gaseous MoF3, name: molybdenum trifluoride by ωB97X-D3(BJ) -> center-to-ligand Mo-F separation 1.857 angstrom, F–Mo–F interatomic angle 120 deg
adsorbed CH₂NH on Al/Co-terminated CoAl(110) by detailed balance with unit sticking on optB88-vdW//rev-vdW-DF2 (remark: the same calculation in rev-vdW-DF2 missed its lab check on binding energies) -> log10 of the desorption rate constant in s⁻¹ at 200 °C -1.6, log10 of the desorption rate constant in s⁻¹ at 300 °C 1.8, log10 of the desorption rate constant in s⁻¹ at 400 °C 4.2
Ge, substitutional Se (Se_Ge), spin state with total moment 0 μB for defect charge +2 and 1 μB for defect charge +1 by r2SCAN (remark: this method missed its lab check) -> ε(2+/1+) − Ev 0.04 eV, Ec − ε(2+/1+) 0.40 eV; vs measured: Ge (Fd-3m): defect level above the valence band = 0.22 eV (single crystal, for Se, double donor, singly ionised Se+ level, Fermi level spectroscopy), defect level below the conduction band = 512.4 meV (for Se, double donor, singly ionised Se+ ground state A1)
Al (Fm-3m), jump of one solute Rh atom into a neighboring Al vacancy, 2.83 Å jump with fractional vector 0, 0.5, 0.5 by PBEsol (remark: not checked against measurements) -> activation barrier for the jump 1.30 eV
clean surface of InGaZnO₄ in the amorphous phase, Si atom (in H8NSi3; bonded to 2 H and N, and to O of the surface) of reacted trisilylamine (split into H8NSi3 (on O and Zn) and H (on Ga)), 0.86 nm⁻² coverage by r2SCAN+rVV10 (remark: one small patch, and a learned potential made the glass; other products may be lower) -> d_min(Si–H) 1.48 angstrom, longest Si–H bond length 1.49 angstrom, length of the Si–N bond 1.82 angstrom, r(Si_ads–O_surf) 1.59 angstrom, height h above the top non-H atom of the adsorbate-free slab 1.2 angstrom
pristine (001) facet of C54-type TiSi₂, F atom (in F4W; bonded to W; one of 2 alike) of reacted WF6 (split into F4W (on Si and Ti), F (on Si and Ti) and F (on Ti)), 0.64 nm⁻² coverage by r2SCAN+rVV10 (remark: the thin slab distorts; the surface is metastable, as it has a lower form; other products may be lower) -> length of the F–W bond 1.88 angstrom, height h above the top non-H atom of the adsorbate-free slab 2.7 angstrom
amorphous Al₂O₃/amorphous InGaZn₄O₇ heterostructure, In atom (bonded to 6 O at 2.15 to 2.49 Å; 3.1 Å from the defect's centre; 0.7 Å into the amorphous InGaZn4O7 from the interface) at an O vacancy with added 2 F (charge 0; 0.9 Å into the amorphous Al2O3 from the interface) in a stack by PBEsol ΔSCF on HSE06 geometries (remark: atoms' shifts narrowly missed their lab check; one small model of the interface) -> EB − ⟨EB⟩ for In 3d (average taken inside the amorphous InGaZn₄O₇ without the defect) 0.55 eV, In 3d binding energy shift due to initial-state effects, relative to the line averaged over the interior of the amorphous InGaZn₄O₇ before the defect is introduced 0.48 eV, core-hole screening part of the indium 3d XPS peak shift from the mean position inside the defect-free amorphous InGaZn₄O₇ layer 0.07 eV
Ruddlesden-Popper Sr5Ti4O13, (001) film at +1% biaxial strain, space group Cmc21, the ideal Ruddlesden-Popper cell's axes a ≤ b, single domain at 0 K and fixed strain by PBEsol (remark: the same calculation in r2SCAN+rVV10 missed its lab check; functionals disagree on how polar it is; the cell is polar, so this may be a frozen ferroelectric's response; its symmetry isn't settled) -> out-of-plane dielectric constant between fields of ±1 MV/cm 44.0, electric-field-induced polarisation normal to the film plane at 1 MV/cm 3.80 μC/cm², energy-storage density W at 1 MV/cm normal to the film 1.89 J/cm³
aqueous cleavage of the Si-N bond of SiH2(NH2)-NHSiH3 (a cluster model of hydrogen-rich nitride or polysilazane) by F⁻, 1 M etchant, 3 more waters treated explicitly, associative channel by ωB97M-V/C-PCM//B3LYP-D4 (remark: this method missed its lab check) -> G_rel of the 3rd intermediate (adduct, T = 25 °C, zero at isolated reactants) 27.8 kJ/mol, Gibbs free energy change at 25 °C from the separated reactants to transition state 4 (H-transfer step) 53.1 kJ/mol, ΔG(INT4) vs. separated reactants (adduct, 25 °C) 48.3 kJ/mol, Gibbs free energy of the fifth transition state (Si–N bond cleavage) relative to the separated reactants at 25 °C 47.2 kJ/mol, G(product complex) − G(separated reactants) at 25 °C -4.2 kJ/mol
wet-etch reaction in which liquid water breaks the Si-Si bond of silicon modeled as a SiH(SiH₃)F-SiH₃ cluster, associative route in pure H₂O, 3 explicit waters in addition to the reactants by DLPNO-CCSD(T)/CBS//B3LYP-D4 plus ωB97M-V/SMD solvation (remark: this method missed its lab check; in ωB97M-V/SMD it lies below a neighboring minimum, so is no barrier from that side) -> G_rel of the 1st TS (Si–O formation with 2-fold H transfer, 25 °C, separated reactants as reference) 83.0 kJ/mol
the reaction SiH3SiH2* → SiH3* + SiH2* on Si-terminated TaSi2(10-12) by harmonic transition-state theory on optB88-vdW//rev-vdW-DF2 (remark: the same calculation in rev-vdW-DF2 missed its lab check on barriers; only an estimate, as no saddle converged) -> log10(k1/s⁻¹), forward step, T = 200 °C 11.1, log10(k1/s⁻¹), forward step, T = 300 °C 11.4, log10(k1/s⁻¹), forward step, T = 400 °C 11.5, log10 kb (s⁻¹ per site, unit coverages) at 300 °C 7.5
cyclo[C(C)CHCHCHCH]* + O* → cyclo[C(C)CCHCHCH]* + OH* on Rh(111) by rev-vdW-DF2 (remark: this method missed its lab check) -> barrier height from the separately adsorbed reactants 1.73 eV
In substitutional at the Mo site of freestanding single-layer 2H-MoTe₂ by r2SCAN+rVV10+SOC (remark: such values missed their lab check) -> ε(1−/2−) − Ev 1.19 eV, Ec − ε(1−/2−) -0.15 eV, defect level ε(-1/-2) with respect to the vacuum level -3.75 eV
dissociative attachment of a free electron to MoF₄Cl (gas phase, products MoF₃Cl⁻ and F) by B2GP-PLYP-D3(BJ)//ωB97X-D3(BJ) (remark: not checked against measurements) -> thermochemical threshold Eth(0 K) 1.47 eV
neutral Mg atom interacting with a neutral Mo atom in vacuum, putative electronic ground state by scalar-relativistic r2SCAN -> energy of the HOMO with the atoms 1.1 Å apart -3.31 eV, energy of the HOMO with the atoms 1.2 Å apart -3.66 eV, energy of the HOMO with the atoms 1.3 Å apart -3.93 eV, energy of the HOMO with the atoms 1.4 Å apart -4.10 eV, energy of the HOMO with the atoms 1.5 Å apart -4.19 eV, energy of the HOMO with the atoms 1.6 Å apart -3.78 eV
iridium (111) surface with a quarter of its top-layer atoms replaced by zinc by r2SCAN+rVV10 (remark: the program warned about an electronic state; the added element's arrangement is assumed) -> workfunction 5.35 eV
reaction Al(Me-amd)(CH3)* → Al(CH3)* + Me-amd* on Ru(0001), Me-amd: N,N'-dimethylacetamidinate by r2SCAN+rVV10//rev-vdW-DF2 (remark: this method puts whole depositions too far uphill) -> reaction energy for separately adsorbed reactants and products 0.09 eV
Ia-3 In₂O₃ with 9.5×10²⁰ Hf atoms/cm³ occupying 3.12% of the In positions, neutral dopant in a periodic supercell, site coordinated by 6 O, undoped r2SCAN lattice parameters, site symmetry 2, without SOC by r2SCAN (remark: not checked against measurements; another form is close in energy, and other methods may prefer it) -> cell volume times rms matrix element of the dopant potential between conduction states separated by 0.62 Å⁻¹ and lying 1.21 eV from the band edge 32 eV Å³
*CH₃NH₂ → *CH₃NH + *H over Co(0001) by RPBE//rev-vdW-DF2 -> activation barrier relative to the adsorbed reactant 1.33 eV, transition-state energy relative to the gas-phase reactant 0.94 eV
0.5 ML O(3-fold hollow)/Mo(110)-(2×1), surface O atom (bonded to 3 Mo, and to Hf of the adsorbate; 0.2 Å above the adsorbate-free surface's top heavy atom; one of 2 alike) beside reacted HfCp2Me2 (split into C11H13Hf (on O) and CH3 (on Mo)), 0.89 nm⁻² coverage by r2SCAN+rVV10 (remark: other products may be lower) -> d_min(O–Mo) 2.05 angstrom, longest O–Mo bond length 2.20 angstrom, distance from surface O to the bonded Hf atom of the adsorbate 2.24 angstrom
methylated a-SiO₂ slab modeling SiOCH, bearing 2.8 Si-CH₃ groups and 1.4 OH groups per nm², reaction [C6H14Si]H* + RuO4 → [C6H14Si]ORuO2(OH)* at a full inhibitor layer of butyl(dimethylamino)dimethylsilane (bound by SiMe2(nBu)(NMe2) + H* → SiC6H15* + C2H7N; 0.7 per nm²), supercell area of 1.45 nm² by HSE06-D3(BJ)//r2SCAN+rVV10 (remark: not checked against measurements; one patch of a glass that a learned potential made; the slab may have a lower form) -> ΔE, separated reactants → adsorbed products -2.04 eV
transition state for N penetration into the Ta(110) surface, N at 1.6 at./nm², between its strongest binding sites 0 to 2.15 Å and 2.15 to 4.3 Å under the surface by rev-vdW-DF2 -> maximum relaxation distance of any host atom 0.22 angstrom, lattice distortion energy of the host 0.81 eV
monoclinic HfO₂, Mo replacing Hf (Mo_Hf), charge -1, spin 3/2, about C1 symmetry, nucleus: O with 2 Hf at 2.00 to 2.11 Å and 1 Mo at 2.02 Å, 2.02 Å from the atom with the most spin by HSE06 -> ¹⁷O A_iso 1.26 MHz, ¹⁷O anisotropic hfi parameter (A∥ − a)/2 1.87 MHz, electric quadrupole interaction constant eQV_zz/h of O-17 -1.50 MHz, electric field gradient asymmetry parameter 0.58, Voronoi spin population of the atom 0.091 electrons, PAW-sphere s spin population of the atom -0.001 electrons
shorted MIM structure with TiN(001) plates and a (001)-oriented P4mm KNbO₃ insulator, 17 cation planes thick, ending in KO, rock-salt TiN strained to fit the film, abrupt single-domain model, polarity named as it started, planes counted from the interface that the polarization points away from by r2SCAN+rVV10 (remark: not checked against measurements; the electrode is strained by up to 6.0%; the film lost most of its polarization as it relaxed) -> out-of-plane polar cation–anion displacement in cation layer 7 0.07 angstrom, out-of-plane polar cation–anion displacement in cation layer 8 0.08 angstrom, out-of-plane polar cation–anion displacement in cation layer 9 0.03 angstrom, out-of-plane polar cation–anion displacement in cation layer 10 0.00 angstrom, out-of-plane polar cation–anion displacement in cation layer 11 -0.03 angstrom, out-of-plane polar cation–anion displacement in cation layer 12 -0.08 angstrom